hydroxylated ZrO2 (monoclinic) (001), 7.5 bridging OH/nm^2, reaction O-H* + Ti(OiPr)4 → O-Ti(OiPr)3* + iPrOH (first ligand exchange), in-plane supercell area 1.07 nm²
functional: r²SCAN+rVV10
zero-point correction to the adsorption energy before reaction: 0.00 eV
zero-point correction to the reaction energy (from the separated reactants to the separated products): 0.01 eV

isolated TiO2(101) slab of 4 cation layers cleaved from bulk anatase (I41/amd), 2×1 surface supercell (39 Å²), each surface carrying 2 substitutional NH on O sites
functional: one-shot HSE06 on r²SCAN+rVV10 orbitals and geometries
remark: not checked against measurements; sensitive to the arrangement of H; one-shot gaps come out too wide in this compound; the k-mesh can miss a band edge
electron affinity (mean of both faces): 2.99 eV
theoretical band gap (counting any surface states): 3.77 eV

(001) face of silicon (2×1 structure, rest of the surface covered with H), band of the Si-H stretch of SiH bonded to three Si (one mode per cell) at the reacting site after the step Si2H6(g) → Si2H5* + H* (at the two atoms of one dimer (bare Si and bare Si)), 2.4 nm² per periodic cell
functional: DFT-PBEsol
remark: not checked against measurements; the product may have lower forms; rough, from few k-points
infrared intensity (per cell, summed over both in-plane directions): 14 km/mol

one F atom replacing one O atom in amorphous Ga-Zn oxide (Ga:Zn atomic ratio 1:5), O site originally coordinated by Ga (1.80 Å) and two Zn (1.89, 1.98 Å), EF at the CBM, referenced to ½F2 and ½O2
functional: HSE06 (relaxed in HSE06)
remark: a learned potential made the glass; not checked against measurements; one site in one model
formation energy (charge +1): -0.56 eV

rutile cell of 8 TiO2 formula units in which germanium replaces 4 of the titanium atoms, one SQS supercell relaxed to zero stress, Cm symmetry
functional: HSE06 on r²SCAN+rVV10 geometries
remark: not checked against measurements
theoretical band gap: 3.25 eV

AlCl3 adsorbed on GaN(0001), with NH2 on three in four of the top Ga atoms and NH3 on the rest, coverage 0.95 per nm², intact
functional: RPA@PBEsol//r²SCAN+rVV10
remark: not checked against measurements; the slab has an unscreened polarization field; counts from the monomer, though the vapour can be largely dimers
adsorption energy (negative if bound): -1.62 eV

Al_Rh in Rh(110) (site depth 1.2 Å)
functional: r²SCAN+rVV10 on rescaled rev-vdW-DF2 geometries
remark: the same calculation in rev-vdW-DF2 missed its lab check on pure metals; reference state: run without spin, though it may be magnetic
segregation energy (from the like site 5.2 Å deep, negative if this site is favored): -0.25 eV

gas-phase ligand-exchange reaction WOCl4 + SiH2I2 → WOCl3I + SiH2ClI
functional: transition-state theory with Eckart tunneling on CCSD(T)//ωB97X-D3(BJ)
remark: not checked against measurements; its basis overbinds saddles with such heavy atoms, so the barrier is probably too low
log10 of the rate constant in cm³ molecule⁻¹ s⁻¹ (100 °C, high-pressure limit): -25.6
log10 of the rate constant in cm³ molecule⁻¹ s⁻¹ (200 °C, high-pressure limit): -23.5
log10 of the rate constant in cm³ molecule⁻¹ s⁻¹ (300 °C, high-pressure limit): -22.0
log10 of the rate constant in cm³ molecule⁻¹ s⁻¹ (400 °C, high-pressure limit): -21.0

the aqueous cleavage of the Si-C bond of Si(CH3)2(OH)-CH3 (a cluster model of a low-k organosilicate) by water, 3 further explicit waters, in pure water, dissociative path
functional: DLPNO-CCSD(T)/CBS//B3LYP-D4 plus ωB97M-V/SMD solvation
remark: this method missed its lab check
Gibbs energy barrier at 25 °C (largest rise from the reactants or any minimum reached first): 217.9 kJ/mol
log10 of the Eyring rate per bond in s⁻¹ (25 °C, in pure water): -25.4

a-SiO2/a-InGaZnO4 interface with a nearby oxygen vacancy, 1.3 Å into the a-InGaZnO4 from interface 1
functional: HISS
remark: one site in one model; the glass itself may hold the carrier; a lower structure may be missing; the same calculation in HSE06 missed its lab check
transition level above valence band of amorphous InGaZnO4 (+2/0): 3.35 eV

Y/Nb co-substituted Pca2₁ ZrO2 (Y on 6.25% of cation sites, Nb on 6.25% of cation sites), (001) film, -2% biaxial strain, Zr28Y2Nb2O64 SQS cell, homogeneous polarization switching via Pbcm with O crossing the cation planes
functional: r²SCAN+rVV10
mean travel of the anions relative to the cations: 0.684 Å
effective charge of an anion over its travel: -1.95 e

C (Fd-3m), interstitial Mg, neutral, 1e20 defects/cm³
functional: PBEsol (partly with r²SCAN force constants) + T-matrix and Boltzmann transport
remark: the same calculation in r2SCAN missed its lab check; from a small supercell, whose images affect the defect strongly
lattice thermal conductivity at 300 K (free paths limited by boundaries to 20 nm): 54.9 W/(m K)
lattice thermal conductivity at 300 K (free paths limited by boundaries to 100 nm): 120 W/(m K)
lattice thermal conductivity at 300 K (free paths limited by boundaries to 1000 nm): 199 W/(m K)